cubic AsGa, Vac_{Ga}–Te_{As} center, lowest-energy configuration for each charge state | hybrid DFT (HSE06) | transition level above the valence band top at a hydrostatic volume change of -1.5% (-1/-2): 0.491 eV | transition level above the valence band top at a hydrostatic volume change of +1.5% (-1/-2): 0.515 eV | transition level above the valence band top at +2% biaxial strain in the (001) plane in the most favourable orientation (-1/-2): 0.404 eV | transition level above the valence band top at -1% strain under uniaxial stress along [110] in the most favourable orientation (-1/-2): 0.459 eV | transition level above the valence band top at +1% strain under uniaxial stress along [110] in the most favourable orientation (-1/-2): 0.491 eV
amorphous mixed oxide of indium, gallium and zinc in the atomic proportions 2:1:2, O atom (bonded to 2 In, 1 Ga and 1 Zn at 1.88 to 2.41 Å), undefected host, quenched structure no. 7 | r2SCAN with semicore states (remark: such values missed their lab check; a learned potential made the glass) | quadrupole coupling C_Q of ¹⁷O: 2.79 MHz
aqueous reaction of water with the WO3 model cluster WO2(OH)-OWO2OH that breaks the W–O bond, hydrolyzed in pure water, 3 more waters included explicitly | ωB97M-V/C-PCM//B3LYP-D4 (remark: this method missed its lab check; the metal has fewer neighbors than in many solids, so may react far more easily than its film; the metal may hold too few waters; ωB97M-V's barriers on metals are below measured ones; forms with a further bridge, which can be much lower, were left out) | Gibbs energy barrier at 25 °C (largest rise from the reactants or any minimum reached first): 35.7 kJ/mol | log10 of the Eyring rate per bond in s⁻¹ (25 °C, in pure water): 6.5
I41/amd TiO2 (anatase) as a freestanding (110) slab 12 cation layers thick, H2O coverage of 3 per 25 Å² on each side | r2SCAN+rVV10 (remark: not checked against measurements; some molecules are loosely bound and turn easily; sensitive to the arrangement of H) | mean Bader charge of H2O bound to no cations (at the face with the higher vacuum level): 0.01 e | mean bond length of H2O bound to 1 cation (at the face with the higher vacuum level): 2.11 Å | mean Bader charge of H2O bound to 1 cation (at the face with the higher vacuum level): 0.03 e
Cl diffusion along the coincidence interface of Rh(111) with two sheets of graphene, matched at 13:16 surface cells, rotated by 13.9°, graphene strained by -1.6% and -1.6% | RPBE+D4 (remark: the same calculation in r2SCAN missed its lab check; an idealized interface; its electronic state is unsure; its dispersion energy is unsure) | migration barrier of the pair of substitutional Cl and a vacancy on Rh sites (along [-101]): 1.44 eV | migration barrier of the pair of substitutional Cl and a vacancy on Rh sites (along [1-21]): 1.44 eV | migration barrier of the Cl interstitial or interstitialcy (along [-101]): 0.74 eV | migration barrier of the Cl interstitial or interstitialcy (along [1-21]): 0.74 eV
α-quartz SiO2(10-10) with 7.6 vicinal silanols per nm², reaction O-H* + SiMe3(NMe2) → O-SiMe3* + HNMe2 (first ligand exchange), 1.31 nm² cell | rev-vdW-DF2//r2SCAN+rVV10 (remark: r2SCAN+rVV10 missed its lab check on barriers; a barrierless path may exist; a higher saddle may lie on the way; a lower path may exist; other bonds change too; the saddle covers only a later part of the step; the saddle covers only part of the step) | reverse barrier (from the adsorbed products): 1.73 eV
product complex of the gas-phase ligand exchange W((CH3)3CN)2(N(CH3)2)2 + AlH3 → WH((CH3)3CN)2(N(CH3)2) + AlH2(N(CH3)2), total electron spin 0 | PW6B95-D3(BJ)//ωB97X-D3(BJ) (remark: not checked against measurements) | enthalpy at 298 K relative to the separated reactants: -197.3 kJ/mol
wurtzite AlN, Zn_{Al}–Ca_{Al} center, lowest-energy configuration for each charge state | hybrid DFT (HSE06) (remark: the spin is unsure; not checked against measurements) | change in formation energy at a hydrostatic volume change of -1.5% (charge +1, Fermi level at the valence band top): 317 meV | change in formation energy at a hydrostatic volume change of +1.5% (charge +1, Fermi level at the valence band top): -313 meV | change in formation energy at -2% biaxial strain in the (001) plane (charge +1, Fermi level at the valence band top): 548 meV | change in formation energy at +2% biaxial strain in the (001) plane (charge +1, Fermi level at the valence band top): -623 meV | change in formation energy at -1% strain under uniaxial stress along [100] in the most favourable orientation (charge +1, Fermi level at the valence band top): 92 meV | change in formation energy at +1% strain under uniaxial stress along [100] in the most favourable orientation (charge +1, Fermi level at the valence band top): -110 meV
cubic SrTiO3 (Pm-3m) doped with F on 1.23% of the O sites (6.2×10²⁰ cm⁻³), periodic charge-neutral doping, pristine r2SCAN lattice constants, SOC not included | DFT (r2SCAN) (remark: the same calculation in HSE06 missed its lab check; forms that distort the whole host were lower) | optical effective mass (undoped host with as many electrons in rigid bands): 0.714 m_e | unscreened plasma energy (undoped host with as many electrons in rigid bands): 1.10 eV
an extra H atom in amorphous W36Si14N50, in one cell, at the most stable site, with nearby atoms N 1.03, Si 2.23, W 2.63 Å away, without zero-point energy | DFT (r2SCAN) (remark: not checked against measurements; a learned potential made the glass) | solution energy at the most stable site (per atom, from H2 gas): -0.47 eV
monoclinic O2Zr, Y_{Zr}–Ta_{Zr} center, charge -1, spin 1/2, about C1 symmetry, nucleus: Zr with 7 O at 2.05 to 2.28 Å, 3.43 Å from the atom with the most spin | hybrid DFT (HSE06) (remark: hardly checked against measurements for such a metal; the isotropic part is numerically unsure by about 3 MHz; the isotropic part lacks core polarization) | isotropic ⁹¹Zr hyperfine coupling a: -12.0 MHz
clean (-111) face of HfO2 in the monoclinic phase, surface O atom (bonded to 2 Hf, and to Br of the adsorbate; 0.1 Å above the adsorbate-free surface's top heavy atom) beside reacted Br2 (split into Br (on Hf) and Br (on O)), θ = 0.76 nm⁻² | r2SCAN on r2SCAN+rVV10 geometries (remark: other products may be lower; less sure, as electrons probably drifted into a level that the hole pulls down) | Bader charge of O (with the core hole, counting its charge): -0.65 e
uncovered (110) surface of SnO2 with the rutile structure, ordered monolayer of the carboxylic acid C9H18O2 (R-COOH → RCOO* + H*, R = octyl, H* on a surface anion), 2.33 × 10¹⁴ molecules/cm², 1 per cell | r2SCAN+rVV10 on rev-vdW-DF2 geometries (remark: this kind of calculation missed its lab check; sensitive to the slab's thickness; such changes were mostly too negative) | change in work function on coating (the step in the vacuum level, with no band bending): -2.02 eV
amorphous In-Ga-Zn oxide (In:Ga:Zn = 1:3:2), In atom (with a share of the trapped electrons; neighbours O at 2.15, 2.26, 2.30, 2.37 and 2.62 Å; nearest metal In at 2.90 Å; 2.84 Å from the defect) at interstitial H (charge -1; as a hydroxyl; nearest metals Zn at 2.6 Å, Zn at 2.7 Å, Ga at 2.7 Å, In at 2.8 Å and Ga at 2.9 Å) | LAK ΔSCF on r2SCAN geometries (remark: not checked against measurements; a learned potential made the glass; metals trap two of the electrons, and in HSE06 such forms are almost never as stable as charge +1; without the cell's charged background, about 0.2 eV higher per unit of positive charge) | core-level In 3d binding-energy shift (relative to its element's mean in the defect-free film): 0.13 eV
gas-phase reaction Mo(MeCp)(CO)(NO) + Si(CH3)(OSiH3)3 → Mo(Si(OSiH3)3)(MeCp)(CH3)(CO)(NO), second reactant: a molecular model of a methyl; surface modeled: a low-k organosilicate | ωB97X-D3(BJ) | activation entropy at 298 K and 1 bar (from separated reactants, singlet path): -221.0 J/(mol K) | zero-point contribution to the activation enthalpy (from separated reactants, singlet path): 4.7 kJ/mol
the reaction Mo(NH3)P(PF3)* → Mo(NH3)P* + PF3* on Mo/N-terminated β-Mo2N(001) | RPBE//rev-vdW-DF2 (remark: only an estimate, as no saddle converged; further bonds break past the saddle) | activation barrier from the adsorbed reactant: 0.20 eV